Simulation summary

r2SCAN (our DFT code, on a learned potential's structure, cutoff ev: 550, mesh ang: 36) predicts that a Σ = 7 (123) CSL boundary in molybdenum with one loose-site atom missing per 2-fold cell has a specific resistance of 0.857 fΩ m². r2SCAN (our DFT code, on a learned potential's structure) gives a Σ5(210) grain boundary in Cu with O in hole 1 a specific resistance of 1.256 fΩ m². LDA (CP2K, on a learned potential's structure) predicts that a (11-22) grain boundary in Ru with its roomy atom taken out has a specific resistance of 0.648 fΩ m². LDA (CP2K, on a learned potential's structure, grid ry: 600, mesh ang: 28, transmission mesh ang: 130) predicts that a Σ17(530) copper grain boundary has a specific resistance of 0.134 fΩ m². r2SCAN (our DFT code, on a learned potential's structure) predicts that a (10-12) ruthenium grain boundary decorated with an interstitial C atom in void 1 and a substitutional O atom on the dilated lattice site has a specific resistance of 0.995 fΩ m². r2SCAN (our DFT code, on a learned potential's structure, mesh ang: 28, transmission mesh ang: 130) predicts that a Σ3(111) iridium grain boundary modeled in a 2-fold supercell with an interstitial carbon impurity at site 1 has a specific resistance of 0.523 fΩ m². r2SCAN (our DFT code, on a learned potential's structure) predicts that the Ir Σ3(112) GB with interstitial O at site 1 has a specific resistance of 0.652 fΩ m². LDA (CP2K, on a learned potential's structure, grid ry: 600, mesh ang: 28, transmission mesh ang: 130) gives a Σ = 9 (221) grain boundary in Cu with solute S in interstitial void 1 a specific resistance of 0.709 fΩ m². r2SCAN (CP2K, on a learned potential's structure, mesh ang: 28, transmission mesh ang: 130) predicts that a (10-13) Ru GB with O solute occupying the substitutional site with less free volume has a specific resistance of 0.596 fΩ m². LDA (CP2K, on a learned potential's structure, grid ry: 600, mesh ang: 28, transmission mesh ang: 260) predicts that a Σ5(310) grain boundary in Ir with B at interstitial site 1 and C at interstitial site 2 has a specific resistance of 0.81 fΩ m². LDA (SIESTA, on a learned potential's structure, single-ζ) predicts that Cu Σ5(310) GB + C_i (site 1) + S_Cu (loose site) has a specific resistance of 1.155 fΩ m². LDA (SIESTA, on a learned potential's structure, single-ζ) predicts that a Σ3 (110) twist grain boundary in Cu with C at interstitial site 2 has a specific resistance of 0.502 fΩ m². r2SCAN (our DFT code, mesh ang: 32, transmission mesh ang: 130) gives Co Σ5(310) GB + P_i (site 2) + B_Co (loose site) a specific resistance of 1.004 fΩ m². r2SCAN (our DFT code, mesh ang: 32, transmission mesh ang: 130) predicts that the cobalt Σ11(113) boundary hosting nitrogen in interstitial void no. 1 has a specific resistance of 0.976 fΩ m². r2SCAN (CP2K, on a learned potential's structure, mesh ang: 28, transmission mesh ang: 130) predicts that a Σ5(210) CSL boundary in Ir decorated with P at interstice no. 1 has a specific resistance of 0.636 fΩ m². r2SCAN (our DFT code, on a learned potential's structure) gives a (10-12) GB in Ru with S and O interstitials at sites 1 and 3 respectively a specific resistance of 0.934 fΩ m².